DFT results

Task: estimate the DFT-r2SCAN result for Pt$_5$FeMn$_2$ [Cmmm].
Answer: volume 14.7 Å³/atom

Q: What does r2SCAN+rVV10 give for UCa$_2$Rb$_3$S$_6$ [C2/m]?
A: The magnetisation is 0.035 T.

Task: estimate the DFT-r2SCAN result for Pd$_2$ScCa$_2$ [P4/mbm].
Answer: volume 23.2 Å³/atom

Task: estimate the DFT-r2SCAN result for ordered Ta$_{0.5}$Nb$_{0.5}$Sb$_2$ [Cm].
Answer: permittivity at 633 nm (ε1) 18 and permittivity at 633 nm (ε2) 20